Simulation summary

P randomly substituted for Al in cubic NiAl (nickel monoaluminide) (Pm-3m, no. 221) (Al-site fraction 24%, overall site fraction 11.8/100) was studied in LDA on PBEsol geometries (remark: many defects may have changed form on relaxing; not fully relaxed), where its DOS at EF equals 0.33 states/(eV atom). Within LDA on PBEsol geometries, Pd randomly substituted for Ti in orthorhombic TiSi2 (titanium disilicide) (Fddd, no. 70) (Ti-site fraction 36%, overall site fraction 11.9/100) is found to have a DOS at EF of 0.37 states/(eV atom). Cl randomly substituted for Mo in cubic Mo3Si (trimolybdenum silicide) (Pm-3n, no. 223) (Mo-site fraction 8%, overall site fraction 6.2/100) was studied in LDA on PBEsol geometries (remark: many defects may have changed form on relaxing), where its DOS at EF equals 0.52 states/(eV atom). Within r2SCAN on rescaled PBEsol geometries, an unsupported 1.19-nm-thick nanosheet with (0001) faces, made of hexagonal Co (cobalt) (P63/mmc, no. 194) (6-atomic-layer slab, ordered F adsorption on the top side at a coverage of 9.6 × 10¹⁴ atoms/cm²) is found to have a DOS at EF per conductor atom of 0.479 states/(eV atom). Within r2SCAN on PBEsol geometries, amorphous solid Ir36Ta54N10 (amorphized by a melt-quench cycle) (remark: not fully relaxed; a learned potential made the glass) is found to have a density of states at the Fermi energy N(EF) of 0.57 states/(eV atom). amorphous Ru50Ta50 (melt-quenched) was studied in LDA on PBEsol geometries (remark: a learned potential made the glass), where its density of states at the Fermi energy N(EF) equals 0.77 states/(eV atom). Within r2SCAN on PBEsol geometries, Ga randomly substituted for Ir in cubic Ir (iridium) (Fm-3m, no. 225) (defect-to-lattice-site ratio 2.9:100) is found to have a DOS at EF of 0.84 states/(eV atom). Within PBEsol + non-self-consistent spin-orbit coupling on rescaled r2SCAN geometries, a free-standing 0.61 nm diameter [100] nanowire of TaN (Fm-3m) (12 atoms per repeat, as Ta6N6) (remark: partly reconstructed from the ideal cut) is found to have a DOS at EF of 0.502 states/(eV atom).